DFT results

According to r2SCAN+rVV10, PtAgBi6 (space group R-3) has a ρ × λ (worst axis) of 18.8 ×10⁻¹⁶ Ω m².
According to r²SCAN, YMgPt2Al2 (space group P-3m1) has a ρ × λ (worst axis) of 12.0 ×10⁻¹⁶ Ω m².
At the r²SCAN level, SrAg₆Zn₆ (space group Immm) shows a ρ × λ (worst axis) of 13.1 ×10⁻¹⁶ Ω m².
At the r²SCAN level, Zr₅Pt₃ (space group P6₃/mcm) shows a ρ × λ (worst axis) of 30.2 ×10⁻¹⁶ Ω m².